formula	theory	remark	result
amorphous Al0.55Hf0.45O1.725	r²SCAN with HSE06's shift	a learned potential made the glass	theoretical optical gap E_opt from Tauc extrapolation 5.801 eV; refractive index at a wavelength of 633 nm 1.888
amorphous Hf0.72Ta0.28O2.14	r²SCAN with HSE06's shift	a learned potential made the glass	theoretical optical gap E_opt from Tauc extrapolation 5.002 eV; refractive index at a wavelength of 633 nm 2.100
amorphous As22Ge24S29Se25	r²SCAN with HSE06's shift	a learned potential made the glass; this method failed a lab check: Tauc gap, between like materials	theoretical optical gap E_opt from Tauc extrapolation 1.664 eV
amorphous Zr0.75Hf0.19Al0.06O1.97	r²SCAN with HSE06's shift	a learned potential made the glass	theoretical optical gap E_opt from Tauc extrapolation 5.105 eV; refractive index at a wavelength of 633 nm 2.188